Calculated properties

* HgZn4Se5 in R3m: DFT-HSE06 (remark: or more) hole mass in HSE06, in the heaviest direction 50 mₑ
* Ru3Al2Ge (10-12) surface in P-3m1: DFT-r2SCAN work function 4.72 eV
* 4H-BaMnO3 (10-12) surface: r²SCAN+U surface energy 1.16 J/m2
* YFe4Si2 (120) surface in Pnnm: DFT-r2SCAN surface energy 1.90 J/m2
* CuAuSn (210) surface in F-43m: DFT-r2SCAN surface energy 0.77 J/m2
* GdBiSe3 in Pnma: DFT-HSE06 calculated least direct gap 1.95 eV
* Cs2Se3 in Cmc21: DFT-HSE06 calculated least direct gap 1.73 eV, calculated band gap with spin-orbit coupling 1.63 eV
* Cu2GeTe3 in Imm2, (101) surface: DFT (LDA) surface energy 0.42 J/m2
* zinc-blende AlAs in F-43m: DD-RSH-CAM with spin-orbit coupling calculated band gap 2.14 eV [measured: band gap = 2.15 eV (zinc blende, 300 K, indirect)]
* Sc5Sb3 in Pnma: r²SCAN+rVV10 density 5.31 g/cm³, energy above competing phases -23 meV/atom, cohesive energy 4.67 eV/atom, states at Fermi level 0.61 per eV per atom
* (SeBrF5)(SeF6)11 in P1: DFT-HSE06 calculated band gap 3.39 eV
* NaSr2Ta3O9 in P-3m1: r²SCAN+rVV10 formation energy -3.12 eV/atom